Simulation summary

Al3Ca3O14Sn2V [P321] by LDA+U -> theoretical direct gap Eg,dir 2.075 eV
intermetallic Ta2W3 [I4/mmm] by r2SCAN -> cell volume per atom 16.6 A^3/atom
intermetallic Mg3HfTi2Ag6 [Cmmm], +1% uniaxial strain along [100] by HSE06 -> magnetization M 0.27 Bohr magnetons per atom
Nb2Re2S7Te [Pm], +1.5% uniaxial strain along [010] by rVV10 -> cell volume per atom 20.1 A^3/atom
As3GaIn5Sb3 [Pmm2], +0.75% biaxial strain in the (100) plane by r2SCAN (remark: doubtful) -> extinction coefficient at 589 nm 1.259
CdTi2C [R-3m], on the lattice of MgTi2C by r2SCAN -> ⟨dNN⟩ 2.360 Å, average Cd-site bond length (12 nearest neighbors) 3.111 Å
GaB5P6 [P3m1], -3% biaxial strain in the (10-10) plane by HSE06 -> N(E) within ~0.4 eV of EF 0.047 states/eV per atom
BiLaLuSb [R3m] by MACE-MPA-0 (machine-learned potential) (remark: without LO-TO splitting) -> maximum zone-center phonon frequency (no LO-TO splitting) 131 1/cm
N2OScTa [P4mm] by HSE12 -> theoretical direct gap Eg,dir 3.030 eV
MgHf4N5 [I4/m], +1.5% uniaxial strain along [001], other dimensions held by MS0 -> N(E) within ~0.2 eV of EF 0.204 states/eV per atom
intermetallic Sr4CoAg3 [R-3m] by PBEsol+SOC (remark: not the ground state) -> magnetization M 0.09 Bohr magnetons per atom
Ba2HfGeO6 [P4/mmm] by MS2 -> cell volume per atom 13.3 A^3/atom
Cu2MgSiTe4 [I-42m] by PET-OMat-S+D3(BJ) (machine-learned potential) -> elastic tensor component C44 27.30 GPa, Poisson's ratio (Voigt–Reuss–Hill average) 0.347, longitudinal sound speed in the polycrystalline material 3.855 km s⁻¹, S-wave velocity of the polycrystalline material 1.868 km s⁻¹, Debye temperature ΘD from the average sound velocity 208.2 K
cobalt copper selenide (Co4CuSe8) [F-43m], +2.4% uniaxial strain along [001] by PET-OMat-S (machine-learned potential) -> strain energy per atom 1.685 meV atom⁻¹, tension-positive uniaxial stress 1.285 GPa
titanium gallium nitride (Ti3GaN2) [P63/mmc] by MACE-MPA-0 (machine-learned potential) -> elastic tensor component C44 125.9 GPa, Poisson's ratio (Voigt–Reuss–Hill average) 0.232, longitudinal sound speed in the polycrystalline material 7.777 km s⁻¹, S-wave velocity of the polycrystalline material 4.593 km s⁻¹, Debye temperature ΘD from the average sound velocity 662.7 K
AsBCdO5 [P3121] by r2SCAN -> formation energy from the elements -1.76 eV per atom
intermetallic Ta3Cu [Cmmm], at 8 GPa by PBEsol -> theoretical band gap 0.00 eV
hafnium titanium vanadium telluride (HfTiVTe6) [P3m1], +0.8% biaxial strain in the (0001) plane by r2SCAN+D3(BJ) -> magnetization M 0.15 Bohr magnetons per atom
Ti5Mg2 [C2/m] by EAM (force field) -> cell volume per atom 19.1 A^3/atom
NbS3Te3Ti2 [P3m1] by rev-vdW-DF2 -> formation energy from the elements -0.97 eV per atom
GeHg2Te4 [I-42m] by r2SCAN -> formation energy from the elements -0.13 eV per atom
tantalum sulfide (TaS2) [R-3m] by RPA@r2SCAN -> formation energy from the elements -1.21 eV per atom; vs expt.: TaS2 (phase not stated): formation enthalpy -1.223 eV/atom (298.15 K)
zirconium titanium nitride (ZrTi7N4) [Amm2], +1.6% uniaxial strain along [100] by PET-OMat-S (machine-learned potential) -> cell volume per atom 13.1 A^3/atom
As2BaMnO2SrZn2 [I4mm] by BEEF-vdW (remark: doubtful: it includes the strain energy of another functional's geometry) -> formation energy from the elements -1.36 eV per atom
AsAl3N2P2 [P3m1] by r2SCAN -> formation energy from the elements -0.55 eV per atom
chromium gallium sulfide (Cr2Ga2S5) [P63/mmc] by rev-vdW-DF2 -> magnetization M 0.63 Bohr magnetons per atom
americium arsenide (AmAs) [R-3m] by PBEsol+SOC (remark: not the ground state) -> magnetization M 0.00 Bohr magnetons per atom
intermetallic PdCoPt4 [Pmmm] by EAM (force field) -> bulk elastic modulus 278 GPa
O4SiTi [F-43m] by HSE06 -> formation energy from the elements -3.04 eV per atom
AsF5Fr2O [I4mm], -2.4% uniaxial strain along [110] by HSE06 (remark: doubtful) -> orientationally averaged effective hole mass (harmonic average) 2.742 m_0
W [Pm-3n] by HSE06 (remark: doubtful) -> N(E) within ~0.2 eV of EF 0.160 states/eV per atom
cesium beryllium arsenide (CsBe4As3) [P4/mmm], -1.5% uniaxial strain along [001] by mBEEF -> theoretical band gap 0.96 eV